Computed values

compound  symmetry  functional  volume per atom [Å3/atom]
Fr1 H2 Rb1  P4/mmm  r2SCAN+rVV10  30.2